Computed values

- hexagonal perovskite Ba5Nb4O15: PBE+D3 formation energy -3.00 eV atom⁻¹
- Cu3Mg(OH)6Cl2 [P-3m1]: vdW-DF3-opt2 formation energy -1.14 eV atom⁻¹